When NbRuP (space group Pnma) is calculated with r²SCAN+rVV10, the shear modulus G is 129 GPa and the elastic modulus is 333 GPa.
We ran r²SCAN on B(i) in inverse spinel dizinc stannate (space group #74) (remark: may include the filling of a band, with the framework broken) and found that its binding energy of a single interstitial B atom is -1.57 eV.
When monoclinic ordered Ba0.25Sr0.75Ag (space group #6) is calculated with r²SCAN, the shear modulus G is 14 GPa and the elastic modulus is 36 GPa.
Measurements on Li2SiS3 (Cmc21) find a density of 1.97 g/cm³ (equilibrium orthorhombic, calculated from lattice parameters). We ran HSE on orthorhombic Li2SiS3 (space group #36) and found that its theoretical direct band gap is 4.36 eV, its ρ_calc is 1.96 g cm⁻³ and its energy relative to the most stable decomposition products is 3 meV/atom.
We ran r²SCAN on cubic zirconium molybdenum oxide Zr26MoO54 (space group #225) and found that its atomic volume is 10.9 A^3/atom.
When orthorhombic MgNi6Ga6 intermetallic (space group #71) is calculated with r²SCAN, the ρ_calc is 7.78 g cm⁻³, the energy relative to the most stable decomposition products is 37 meV/atom, the cohesive energy Ec is 3.95 eV per atom and the electronic DOS g(EF) is 0.47 per eV per atom.
We ran r²SCAN+rVV10 on triclinic Tl2Te5O13 (space group #2) and found that its ΔEf is -1.06 eV per atom.
We ran r²SCAN on cubic Fe3Co4Al intermetallic (space group #229) and found that its atomic volume is 11.4 A^3/atom.
We ran r²SCAN on Dy2Fe17C3 (space group R-3m) (remark: 4f moments left out) and found that its largest atom-resolved magnetic moment is 3.00 Bohr magnetons, its magnetization is 1.78 T, its absolute spin polarisation at the Fermi level is 37 % and its energy advantage of parallel spin alignment over the best alternative arrangement is 137 meV per magnetic atom.
We ran RPBE on the (131) surface of GdNiGa2 (space group Cmmm) and found that its nitrogen adsorption energy calculated with the RPBE functional is -0.69 eV.
When cubic silver orthomolybdate (Ag2MoO4) (space group #227) is calculated with an optimally tuned hybrid (PBE-based, with a spin-orbit correction), the offset of the lowest direct gap above the band gap, calculated with the optimally tuned hybrid is 0.00 eV.
We ran HSEsol on tetragonal magnesium cadmium zinc telluride MgCd2ZnTe4 (space group #82) and found that its atomic volume is 32.2 A^3/atom.
We ran r²SCAN+rVV10 on orthorhombic Nd3NSe3 (space group #62) and found that its ρ_calc is 6.41 g cm⁻³ and its energy relative to the most stable decomposition products is -7 meV/atom.
We ran r²SCAN on cubic palladium thallium hydride Pd3TlH (space group #221) and found that its ΔEf is -0.28 eV per atom.
We ran r²SCAN+rVV10 on the (100) facet of tetragonal Ti2Ga2Al intermetallic (space group #83) and found that its work function Φ is 4.53 eV.
We ran r²SCAN on the (10-13) facet of hexagonal actinium palladium silicide AcPdSi (space group #194) and found that its work function Φ is 3.09 eV.
When Ba2Sn3O8 (space group C2/m) is calculated with r²SCANh, the theoretical direct band gap is 4.27 eV, the theoretical Eg (with SOC) is 3.73 eV, the ρ_calc is 6.03 g cm⁻³ and the energy relative to the most stable decomposition products is 52 meV/atom.
When orthorhombic Zr4Sn2CN (space group #51) is calculated with HSE, the theoretical electronic band gap is 0.00 eV.
We ran r²SCAN on the (10-14) surface of dolomite-type BaTi(BO3)2 (space group R-3) and found that its valence band maximum below the vacuum level is 6.17 eV.
We ran r²SCAN+rVV10 on tetragonal copper cadmium aluminum telluride CuCdAlTe3 (space group #122) and found that its atomic volume is 29.4 A^3/atom.
We ran r²SCAN on orthorhombic PuNi2Ga intermetallic (space group #51) and found that its theoretical electronic band gap is 0.00 eV.
We ran r²SCAN on orthorhombic terbium zinc silicide Tb4ZnSi3 (space group #25) and found that its ΔEf is -0.78 eV per atom.
We ran r²SCAN+rVV10 on tetragonal KAgSn3 intermetallic (space group #107) and found that its proportion of the equilibrium crystal habit covered by {001} faces is 5.5 %.
When the (120) facet of enargite-type copper selenophosphate is calculated with r²SCAN, the γ_surf is 0.22 J/m^2.